Crystal & Symmetry & System & Method & Remark & Result \\
\hline
quartz-type GeO$_2$ & - & $\mathrm{Al_{Ge}}$-$\mathrm{Hf_{Ge}}$, charge 0, spin 1/2, about C1 symmetry, nucleus: O with 1 Ge at 1.74 Å and 1 Al at 1.75 Å, 2.46 Å from the atom with the most spin & PBEsol on HSE06 geometries & HSE06, which gave the structure, may spread the hole too far; the sign means little, as η is near 1 & quadrupole coupling eQVzz/h of ¹⁷O 4.77 MHz \\
OH-terminated amorphous InGaZnO$_4$ (6.9 OH nm⁻²) & - & band of the O-H stretch of OH bonded to two Zn (one mode per cell) at the reacting site before the step O-H* + TiCl4 → O-TiCl3* + HCl, 1.2 nm² cell & r2SCAN+rVV10 & such values missed their lab check in r2SCAN+rVV10; one small patch, and a learned potential made the glass & harmonic wavenumber 3762 cm-1; anharmonic wavenumber (Morse estimate) 3573 cm-1; harmonic wavenumber with D in place of H 2739 cm-1 \\
a-HfO$_2$ at a surface coverage of 6.7 OH/nm² & - & reaction O-H* + Si2Cl6 → O-Si(SiCl3)Cl2* + HCl (first ligand exchange; SiCl3 = trichlorosilyl), 1.19 nm² cell & RPBE//r2SCAN+rVV10 & r2SCAN+rVV10 missed its lab check on barriers; a lower path may exist; one patch of a glass that a learned potential made; other bonds change too; the saddle covers only part of the step & activation barrier (from the adsorbed state) 0.19 eV; transition-state energy (relative to the separated reactants) 0.44 eV; reverse barrier (largest rise from a minimum to a saddle) 0.07 eV; overall barrier (largest rise from any state to a later one, desorption included) 0.44 eV \\
decomposition of AlH(CH$_3$)$_2$* to Al(CH$_3$)$_2$* + H* on the Al/Co termination of CoAl(110) in the presence of preadsorbed aluminum (14.3 atoms/nm²) & - & 0.91 nm² cell & harmonic transition-state theory on r2SCAN+rVV10//rev-vdW-DF2 & the same calculation in rev-vdW-DF2 missed its lab check on clean surfaces' barriers; an adsorbed state may be short-lived; the slab's lower magnetic state isn't used & log10 of the backward rate constant in s⁻¹ (300 °C, per site at unit coverages) 12.4 \\
zinc-blende GaP & - & $\mathrm{N_{P}}$-$\mathrm{S_{P}}$, charge 0, spin 1/2, about Cs symmetry, nucleus: Ga with 4 P at 2.36 to 2.37 Å, 7.33 Å from the atom with the most spin & HSE06 & this charge is never the stable one; rough, as it's sensitive to the k-mesh; the isotropic part lacks core polarization & isotropic ⁶⁹Ga hyperfine coupling a 87.0 MHz; axial ⁶⁹Ga hyperfine coupling b (A∥ = a + 2b) 2.23 MHz \\
reaction Ru(acac)(CO)2* → Ru(CO)2* + acac* on Al/Ru-terminated RuAl(110) & - & acac: acetylacetonate & rev-vdW-DF2 & this method puts whole depositions too far uphill & reaction energy (each species adsorbed separately) -0.32 eV \\
ferroelectric orthorhombic HfO$_2$ (space group Pca21) with 1.56% of the anion sites occupied by N and 1.56% by H & - & stress-free, Hf32O62NH cell & r2SCAN & not checked against measurements & mean optical permittivity 4.77 \\
rupture of the Si–N bond of Si(NH$_2$)$_2$(OH)-N(SiH$_3$)$_2$ (a molecular model of silicon nitride) by the HF$_2$⁻ anion together with the NH$_4$⁺ cation in water & - & 3 further explicit waters, etchant at 1 mol/L, its parts already together, associative path & LC-ωPBE-D3(BJ)/SMD//B3LYP-D4 & this method missed its lab check; the change with temperature is unreliable; probably overstates the barrier, as another protonated group would leave first; another path, with a much lower barrier, may be taken instead; ωB97M-V's Si-N barriers are far below those from measured etch rates & log10 of the Eyring rate per bond in s⁻¹ (80 °C, 1 mol/L of preassociated etchant) 0.8 \\
amorphous Ta48C12N40 & - & melt-quenched & PBEsol & some light atoms bonded to each other; a learned potential made the glass & shortest distance from C to the nearest C 1.46 Å; shortest distance from C to the nearest N 2.37 Å; shortest distance from C to the nearest Ta 2.00 Å; shortest distance from N to the nearest N 2.34 Å; shortest distance from N to the nearest Ta 1.92 Å; shortest distance from Ta to the nearest Ta 2.67 Å \\
germanium (100) surface in the 2×1 reconstruction with one chlorine atom at each end of every dimer & - & etch step (*Ge)2GeCl2 + HF(g) → (*Ge)GeCl2F + *GeH (HF breaking the Ge-Ge back bond; once the site has reacted with 1 Cl2), 1.28 nm² cell & r2SCAN+rVV10 & this method missed its lab check on barriers; includes the strain of a crowded layer & activation barrier (from the adsorbed state) 1.02 eV; transition-state energy (relative to the separated reactants) 0.63 eV; reverse barrier 1.44 eV; overall barrier (largest rise from any state to a later one) 1.02 eV \\
hydroxyl-covered monoclinic ZrO$_2$(001) bearing 7.5 μ-OH per nm² & - & etch step *Zr + *OH + HF(g) + H2O(g) → *Zr-F + H2O(g) + H2O(g) (HF turning OH into H2O, with H2O as the proton's relay), 1.07 nm² cell & r2SCAN+rVV10 & not checked against measurements; a better way to the gas may need less & desorption energy of both gaseous products 1.49 eV \\
diamond (C) & - & $\mathrm{Be_{C}}$-$\mathrm{Si_{C}}$, charge -1, spin 1/2, about C3v symmetry, nucleus: C with 4 C at 1.53 to 1.55 Å, 4.95 Å from the atom with the most spin, mean of 3 alike & HSE06 & - & principal ¹³C hyperfine value (smallest in size) 16.4 MHz; principal ¹³C hyperfine value (middle in size) 16.7 MHz; principal ¹³C hyperfine value (largest in size) 22.3 MHz; core-polarization part of the isotropic ¹³C hyperfine coupling -1.49 MHz \\
formation of H$_2$SO$_4$ and SiH$_2$(OH)(GeH$_3$) from S(O)$_2$(OH)(OOH) and SiH$_3$(GeH$_3$) in aqueous solution & - & undissociated molecules at 1 mol/L in pure water, no explicit solvent & r2SCAN-D4/SMD//B3LYP-D4 & checked against only a few measurements & Gibbs energy of reaction at 25 °C -417.7 kJ/mol \\
Al vacancy near the interface of pseudomorphic Al$_{0.5}$Ga$_{0.5}$N on GaN(0001) & - & 1.6 Å into the Al0.5Ga0.5N from interface 1, the Ga face, (0001), of GaN against Al0.5Ga0.5N, at a site bonded to 4 N & HSE06 & one site in one model; a broken-symmetry spin state & net spin moment (charge state +1) 0.00 μB; shortest distance across the vacancy, N-N (charge state +1) 3.53 Å; largest Hirshfeld spin of one atom, on N (charge state +1) 0.76 μB \\
rock-salt MgO & - & $\mathrm{F_{O}}$-$\mathrm{N_{O}}$, charge +1, spin 1/2, about C2 symmetry, nucleus: O with 6 Mg at 2.08 to 2.15 Å, 2.92 Å from the atom with the most spin, mean of 2 alike & HSE06 & - & principal ¹⁷O hyperfine value (smallest in size) -2.43 MHz; principal ¹⁷O hyperfine value (middle in size) -2.44 MHz; principal ¹⁷O hyperfine value (largest in size) -18.6 MHz; core-polarization part of the isotropic ¹⁷O hyperfine coupling 4.27 MHz \\
IrO$_2$ & P4$_2$/mnm, no. 136 & $\mathrm{Co_{O}}$ center & r2SCAN & - & Bader charge of Co 0.81 e; magnetic moment of Co 2.01 μB; relaxation volume 6.3 Å³; shortest Co-O distance 1.99 Å; shortest Co-Ir distance 2.27 Å \\
amorphous In-Ga-Zn oxide (In:Ga:Zn = 3:1:1) & - & O atom (bonded to 2 In and 2 Zn; 3.38 Å from the defect) at an O vacancy with one H 3.9 Å away (charge -1; as H on metal; the missing O was bonded to 2 In and 1 Zn; the metals nearest to the vacant site are Ga at 1.1 Å, Zn at 1.8 Å, Zn at 2.0 Å, In at 3.3 Å and Zn at 3.4 Å) & r2SCAN & not checked against measurements; a learned potential made the glass; it may ionize in a larger cell; metals trap two of the electrons, and in HSE06 such forms are almost never as stable as charge +1; without the cell's charged background, about 0.2 eV higher per unit of positive charge; with the core hole its sign may differ & initial-state O 1s binding-energy shift (relative to its element's mean in the defect-free film) -0.03 eV; initial-state O 1s binding-energy shift (relative to the same atom without the defect) 0.23 eV \\
NH$_2$/NH$_3$-terminated GaN(0001) (3:1, one ligand on every top Ga) after HCl adsorption at 7.6 nm⁻² & - & 1.05 nm² cell & r2SCAN+rVV10 & a rebuilt layer, which a real surface needn't reach; the polar slab has an unscreened field & mean Bader charge before the modification (surface N bonded to 1 H of the added atoms) -1.66 e; mean Bader charge after the modification (surface N bonded to 1 H of the added atoms) -1.50 e; mean length of the intact back bonds to Ga before the modification (surface N bonded to 1 H of the added atoms) 1.943 Å; mean length of the intact back bonds to Ga after the modification (surface N bonded to 1 H of the added atoms) 1.948 Å \\
H-covered Si$_{0.5}$Ge$_{0.5}$(100) surface (2×1, 1 H on each dimer atom) & - & etch step (*Si)GeH3 + H(g) → *Si• + GeH4(g) (H• breaking the last Ge-Si back bond, from the Ge side; once the site has reacted with 2 H2), at a site with one Ge that starts bonded to H at 1.53, H at 1.53, H at 1.54 and Si at 2.40 Å, whose 2.40 Å bond breaks, 1.22 nm² cell & HSE06-D3(BJ)//r2SCAN+rVV10 with a CCSD(T) cluster correction & not checked against measurements; one random arrangement of the alloy & adsorption energy before reaction (negative if bound) 0.01 eV \\
Cl at an outer S lattice site in unsupported single-layer TiS$_3$ & - & - & r2SCAN+rVV10+SOC & depends on the cell's size; such values missed their lab check & transition level above valence band (0/-1) 0.31 eV; transition level below conduction band (0/-1) 0.21 eV; transition level relative to the vacuum level (0/-1) -5.28 eV \\
interstitial O transport along the Σ3 (111)[1$\bar{1}$0] symmetric tilt grain boundary of CsCl-prototype RhAl & - & - & PBEsol & not checked against measurements & segregation energy from the same defect in bulk RhAl (negative if bound) -1.06 eV \\
ZnTe & F$\bar{4}$3m, no. 216 & $\mathrm{P_{Te}}$-$\mathrm{V_{Zn}}$, in its lowest form at each charge & HSE06 & the pair may not be bound; not checked against measurements & isotropic principal value of the elastic dipole (positive if it expands the crystal) (charge -2, Fermi level at the valence band top) -7.4 eV \\
H-decorated O vacancy near the interface of amorphous Al$_2$O$_3$ on amorphous SiO$_2$ & - & 1.2 Å into the amorphous Al2O3 from interface 2 & HSE06 & one site in one model; the passivant doesn't stay bonded at the defect; this method missed its lab check & isotropic Si-29 hyperfine coupling of the atom with the most spin (charge state +2) -1435.8 MHz \\
amorphous In2O3 & - & O atom (bonded to 3 In; 3.05 Å from the defect) at an O vacancy (charge +2; the missing O was bonded to 4 In; nearest metals In at 2.1 Å, In at 2.1 Å, In at 2.6 Å, In at 3.0 Å and In at 3.5 Å) & HSE06 on r2SCAN geometries & such values missed their lab check; a learned potential made the glass & quadrupole coupling C_Q of ¹⁷O 6.27 MHz \\